First-principles data

Crystal & Symmetry & Case & Functional & Remark & Result & experiment \\
\hline
MgZn$_{3}$Si$_{4}$O$_{12}$ & C2, no. 5 & - & SevenNet-0 (machine-learned potential) & - & formation energy -2.41 eV per atom & - \\
Ga$_{2}$B$_{2}$AsPSb$_{2}$ & C2, no. 5 & - & DFT-LDA & - & energy of mixing from GaBPSb and GaBAsSb in the I212121 structure -3.371 meV/atom & - \\
Ge$_{2}$As$_{2}$S$_{5}$ & P$\bar{3}$m1, no. 164 & - & DD-r2SCANH & - & calculated smallest direct gap 0.777 eV & - \\
CaIn$_{2}$As$_{2}$ & R$\bar{3}$m, no. 166 & - & GGA-PBEsol & - & elastic constant C44 27.95 GPa; Poisson's ratio (Hill average) 0.252; longitudinal speed of sound in a polycrystal 4.166 km/s; transverse speed of sound in a polycrystal 2.398 km/s; elastic Debye temperature 266.3 K & - \\
NbVW & I4mm, no. 107 & - & GGA-PBEsol & - & elastic Debye temperature 251.8 K & - \\
RbAu$_{3}$S$_{2}$ & P$\bar{3}$m1, no. 164 & - & GGA-PBEsol & - & static dielectric constant 10.5 & - \\
CaSnS$_{2}$ & P2$_{1}$/m, no. 11 & fixed SrSnS$_{2}$ cell & GGA-PBEsol & - & calculated smallest direct gap 0.687 eV & - \\
Ag$_{2}$SnSeTe$_{2}$ & Cmc2$_{1}$, no. 36 & - & HISS & doubtful & hole mass (harmonic mean over directions) 0.498 m_e & - \\
HfSnSe$_{2}$Te$_{2}$ & Pm, no. 6 & - & r2SCAN+D3(BJ) & - & formation energy -0.74 eV per atom & - \\
Li6SbAs & P4/nmm & 2 + 2 superlattice & WC & - & volume 15.8 Å³ per atom & - \\
TaZnGe$_{2}$ & P4/mmm, no. 123 & - & GGA-PBEsol & - & bulk modulus 131 GPa & - \\
VZrCN & R3m, no. 160 & - & rSCAN & - & volume 10.6 Å³ per atom & - \\
TiTa$_{3}$Si$_{2}$ & Fmm2, no. 42 & +1.5% biaxial strain parallel to (001) & optB88-vdW & - & density of states within about 0.2 eV of the Fermi level 0.637 states/eV per atom & - \\
Mg$_{3}$Nb$_{2}$O$_{8}$ & C2/m, no. 12 & uniaxial ε_[001] = -4.5%, ε$_{⊥}$ = 0 & MACE-MPA-0 (machine-learned potential) & - & energy relative to the unstrained cell 14.21 meV/atom; uniaxial stress, positive in tension -8.377 GPa & - \\
TlNbOBr4 & C2 & - & SCAN0 & - & calculated smallest direct gap 3.073 eV & - \\
sodium hydrogen selenide & P2$_{1}$/m, no. 11 & - & GGA-PBEsol & - & formation energy -0.58 eV per atom & NaHSe (phase not stated): formation enthalpy = -27.8 kcal/mol (298 K) \\
strontium metaphosphate & C2/m, no. 12 & - & DSH & - & calculated smallest direct gap 8.676 eV & - \\
Sr$_{2}$Sc$_{2}$O$_{5}$ & C2/m, no. 12 & - & evGW0@r2SCAN & - & calculated smallest direct gap 5.666 eV & - \\
Mn$_{3}$AsTe$_{4}$ & I$\bar{4}$2m, no. 121 & - & PET-OMat-S (machine-learned potential) & not the ground state & lowest optical phonon at the zone centre (negative if imaginary) 51.99 cm⁻¹ & - \\
Sc2Te2Se & Cc & - & OFR2 & doubtful & mean electron effective mass 0.82 electron masses & - \\
SnSi$_{3}$ & Pmmn, no. 59 & - & PET-OMAD-S (machine-learned potential) & without LO-TO splitting & highest zone-center phonon frequency 481 cm⁻¹ & - \\
Sc$_{4}$Al$_{3}$N$_{7}$ & R$\bar{3}$m, no. 166 & - & r²SCAN & - & lowest optical phonon at the zone centre (negative if imaginary) 109.0 cm⁻¹; mean lattice thermal conductivity at 300 K 16.42 W/(m K); lattice thermal conductivity across the c axis at 300 K 16.10 W/(m K); lattice thermal conductivity along the c axis at 300 K 17.05 W/(m K); mean lattice thermal conductivity at 300 K with a single isotope of each element 16.42 W/(m K) & - \\
MgAg$_{2}$SiS$_{4}$ & I$\bar{4}$2m, no. 121 & - & PET-OMat-S+D3(BJ) (machine-learned potential) & - & lowest optical phonon at the zone centre (negative if imaginary) 45.52 cm⁻¹ & - \\
La$_{3}$LuAu$_{4}$O$_{4}$ & I4mm, no. 107 & - & AM05 & doubtful: the gap is so narrow that the bands may be crossed or inverted & calculated smallest direct gap 0.065 eV & - \\
LuAg$_{2}$In & Fm$\bar{3}$m, no. 225 & - & r²SCAN & - & resistivity at 300 K 18.1 μΩ cm & - \\
As$_{4}$Se$_{7}$ & P$\bar{1}$, no. 2 & - & r2SCAN+D3(BJ) & - & formation energy 0.05 eV per atom & - \\
BaAu$_{2}$InS$_{4}$ & I222, no. 23 & - & r2SCAN+SOC & doubtful: it includes the strain energy of another functional's geometry & formation energy -0.91 eV per atom & - \\
BeHgS$_{2}$ & Cm, no. 8 & +0.75% biaxial strain parallel to (001) & r²SCAN & - & lattice constant a 12.52 Å; lattice constant b 3.733 Å; lattice constant c 6.742 Å; density 5.831 g/cm³; mean distance to the nearest neighbour 2.222 Å; shortest distance from Hg to its first shell of neighbours 2.513 Å & - \\
TaNbAs$_{2}$ & Pc, no. 7 & - & r²SCAN & - & formation energy -0.72 eV per atom & - \\
MgCd$_{3}$Se$_{2}$Te$_{2}$ & Amm2, no. 38 & - & GGA-PBEsol & - & formation energy -0.59 eV per atom & - \\
L12 Pt$_{3}$Ag & - & uniaxially strained by +0.8% along [001] & HSE & - & calculated band gap 0.00 eV & - \\
Al$_{6}$PAs$_{2}$Sb$_{3}$ & P3m1, no. 156 & -1.5% biaxial strain parallel to (0001) & M05 & - & calculated band gap 1.65 eV & - \\